Calculated properties

- elementary step TaBr4* → TaBr3* + Br* on the N-terminated (10-11) surface of ε-phase TaN: rev-vdW-DF2 (remark: this method puts whole depositions too far uphill) reaction energy (each species adsorbed separately) -0.76 eV
- O_i in a-InGaZnO4 (quench rate 270 K/ps), at a site where it rests at charge 0 as a peroxide ion, with O bonded to Ga at 1.90 Å, Ga at 2.04 Å, and O bonded to In at 2.31 Å, Zn at 2.31 Å, In at 2.63 Å: DFT-HSE06 (remark: a learned potential made the glass; not checked against measurements, and a related check on crystals missed; the RPA puts such levels lower in energy; one site in one model) transition level below conduction band (0/-2) 0.93 eV
- Nb2B3 (#63), (110) top surface, current in that plane and perpendicular to [001], single crystal with fully diffuse surfaces: r2SCAN + a Boltzmann size-effect model (remark: not checked against measurements; its bulk resistivity comes from a calculation that missed its lab check) square-wire resistivity at 295 K (5 nm wide) 46.2 μΩ cm, square-wire resistivity at 295 K (10 nm wide) 31.2 μΩ cm, square-wire resistivity at 295 K (20 nm wide) 23.6 μΩ cm
- Ni5Al3 (#65), antisite disorder, long-range order parameter 0.76, where 1 is ordered and 0 random, atoms at rest, averaged over directions: LDA + Kubo-Greenwood on PBEsol geometries (remark: not checked against measurements; a cell changed shape, which a film might not allow) residual resistivity 77.3 μΩ cm